At the r2SCAN+rVV10//rev-vdW-DF2 level, the step CH₃NC(CH₂)NCH₂* → CH₃NC(CH₂)N* + CH₂* on the (001) surface of η2-CuAl (b < c < a) with Al/Cu termination (remark: the same calculation in rev-vdW-DF2 missed its lab check) shows a forward barrier Ea,fwd, referenced to the adsorbed reactant of 1.52 eV.
At the optB88-vdW//rev-vdW-DF2 level, Al(CH₃)₃(ads) → Al(CH₃)₂(ads) + CH₃(ads) on Cl-covered Mo(321), initial Cl coverage 7.2 atoms nm⁻² (cell cross-section 1.11 nm^2) (remark: the same calculation in rev-vdW-DF2 missed its lab check on clean surfaces' barriers; an adsorbed state may be short-lived; the layer rearranges into a higher form than its reference, and a lower one may exist) shows a forward barrier Ea,fwd, referenced to the adsorbed reactant of 0.07 eV.